orthorhombic C2 Hf2 In2 Ti1 V3 in Fmmm, orthorhombic was studied in vdW-DF2, where its density of states within about 0.4 eV of the Fermi level equals 0.921 states/eV per atom. Within r2SCAN-L, tetragonal Cu1 Pt1 W1 in P4/nmm, tetragonal is found to have a density of states within about 0.2 eV of the Fermi level of 0.472 states/eV per atom. monoclinic titanium tritelluride (TiTe3) in P21/m, monoclinic was studied in r2SCAN+D3(BJ), where its volume equals 27 Å³/atom. trigonal C5 Si3 Ti2 in P3m1, trigonal was studied in r²SCAN (remark: without LO-TO splitting), where its top optical phonon equals 852 cm-1. Within HSE06, cubic Cu1 Rh1 Sc1 Zr1 in F-43m, cubic (biaxial ε_∥ = +2.25%, (001) plane) is found to have a calculated band gap of 0.0 eV. monoclinic As2 Ba1 Hf1 O8 in C2/m, monoclinic (pressure: 16 GPa) was studied in r²SCAN, where its volume equals 13 Å³/atom. KLaSnF6 in P3 was studied in PET-MAD-S 1.6 (machine-learned potential), where its shear modulus (Hill average) equals 21.35 GPa, its Young's modulus (Hill average) equals 56.37 GPa, its elastic constant C11 equals 72.42 GPa, its elastic constant C12 equals 39.84 GPa, its elastic constant C13 equals 35.98 GPa and its elastic constant C33 equals 107.5 GPa. cubic Ag1 Li1 Te1 in F-43m, cubic was studied in MACE-MPA-0 (machine-learned potential) (remark: without LO-TO splitting), where its top optical phonon equals 172 cm-1. Within PET-OMat-S (machine-learned potential), orthorhombic Au1 B4 Ba2 Rh1 Ru2 in C222, orthorhombic is found to have an energy of formation of -0.2 eV/atom. Within LDA, tetragonal Au1 Li1 Zr1 in I4mm, tetragonal is found to have an energy of formation of -0.3 eV/atom. monoclinic ordered Hf0.75Zr0.25S2 in P2/m, monoclinic was studied in LDA, where its calculated band gap equals 0.4 eV. Sc2Ag2AlGa in Amm2 was studied in HSE06, where its volume equals 19 Å³/atom.